[LDA] Sn2TaS6 (R-3) (remark: doubtful: it includes the strain energy of another functional's geometry): formation energy = -0.7 eV/atom
[rev-vdW-DF2] SeS (P1), at 6 GPa (remark: doubtful: it relaxed to a cell whose proportions differ from the given one's by over 8%): calculated band gap = 0.5 eV
[HSE06+BSE] ceria (CeO2) (remark: doubtful): binding energy of the lowest direct exciton = 0.384 eV, refractive index at 589 nm with excitons = 2.679 [experiment: refractive index 2.2 (fluorite, infrared)]
[r²SCAN] Sc3S2 (R-3m), -4.5% biaxial strain in the (10-10) plane, other dimensions held: density of states within about 0.2 eV of the Fermi level = 0.825 states/eV per atom, energy relative to the unstrained cell = 62.49 meV/atom, mean in-plane stress, positive in tension = -12.25 GPa
[HSE06] BiCsH (C2/m): calculated smallest direct gap = 0.765 eV, hole mass (harmonic mean over directions) = 0.394 m_e
[r²SCAN+rVV10] 2H-WSSe: volume = 19 Å³/atom
[r²SCAN+SOC] Zr3W3Ir2 (Pmm2): density of states within about 0.2 eV of the Fermi level = 0.628 states/eV per atom
[vdW-DF2] VHf2S6 (R-3): spin polarisation near the Fermi level = 96.53 %, largest spin moment on one atom = 1.209 μB
[PBEsol] NpSbTe (P4/nmm) (remark: doubtful): density of states within about 0.2 eV of the Fermi level = 2.659 states/eV per atom
[HSE06] Ca2TeF2 (P-3m1): electron effective mass = 0.53 m_e
[r²SCAN] Al3Mn3SiGe2 (Aem2): volume = 12 Å³/atom
[WC] Na2SnBr4 (Cmmm) (remark: doubtful): hole mass (harmonic mean over directions) = 1.361 m_e
[MVS] Ga3Co4Ge (R-3m): density of states within about 0.2 eV of the Fermi level = 0.405 states/eV per atom, spin polarisation near the Fermi level = 26.05 %, largest spin moment on one atom = 0.732 μB
[PBEsol] InAl4N4As (I-4) (remark: without LO-TO splitting): highest zone-center phonon = 661 cm-1
[PBEsol] monoclinic BiBaO3 (C2/m), +1.5% biaxial strain in the (001) plane: density of states within about 0.2 eV of the Fermi level = 0.066 states/eV per atom, energy relative to the unstrained cell = 3.546 meV/atom, mean in-plane stress, positive in tension = 2.482 GPa
[rSCAN] Cd2Mg2CsAs3 (Pmmm) (remark: doubtful: it includes the strain energy of another functional's geometry): formation energy = -0.6 eV/atom